Computed values

reactant adduct in the vapor-phase protolysis step Zr(NH₂)F₃ + NH₃ → Zr(NH₂)₂F₂ + HF, spin singlet
functional: ωB97X-D3(BJ)
zirconium–fluorine distance for the bond that the reaction cleaves: 1.94 angstrom
Mayer bond index of the Zr-F bond that the reaction cleaves: 0.85
hydrogen–nitrogen distance for the bond that the reaction cleaves: 1.02 angstrom
Mayer bond index of the H-N bond that the reaction cleaves: 0.97
distance between the Zr and N atoms that become bonded in the reaction: 2.44 angstrom
Mayer bond order of the Zr–N bond formed in the reaction: 0.29

Si on Co sites at the coincidence-matched interface of Ta-terminated WC-type TaN(0001) with B20 CoSi(001), one antisite atom per 1.54 nm², 8:21 coincidence of surface cells, 0° rotation, TaN strained by -0.5% and -1.5%
functional: PBEsol
remark: the same calculation in r2SCAN missed its lab check; an idealized interface, with no sites tried inside the TaN; the interface was relaxed in a higher electronic state; the conductor would break within itself first
Rice–Wang change in the work of separation per antisite atom on the TaN fracture surface (negative if embrittling): -0.92 eV

wurtzite zinc oxide (P6₃mc), complex of a S-for-O substitution and a Zn vacancy defect, charge -1, spin 1/2, about Cs symmetry, nucleus: Zn with 3 O at 1.94 to 1.96 Å and 1 S at 2.31 Å, 2.31 Å from the atom with the most spin
functional: HSE06
remark: this charge is never the stable one; the isotropic part lacks core polarization
⁶⁷Zn principal hyperfine coupling constant (smallest in magnitude): -1.79 MHz
middle ⁶⁷Zn A-tensor principal value (ordered by magnitude): -8.70 MHz
zinc-67 hyperfine interaction along the principal axis of strongest coupling: -8.82 MHz

a shorted capacitor of tetragonal (P42/nmc) Hf0.5Zr0.5O2 (100) between Pt(110) electrodes, 8 cation planes thick, ordered alloy, clamped to the polar phase's lattice, pseudocubic indices, fourfold axis in the plane along the polar phase's long axis, fcc Pt strained to fit the film, abrupt single-domain model
functional: TASK on r2SCAN+rVV10 geometries
remark: the same calculation in HSE06 missed its lab check; the electrode is strained by up to 5.7%; an electrode reconstructed
two-interface average electron barrier Φe: 2.58 eV
ΦBp (mean of top and bottom interfaces): 2.90 eV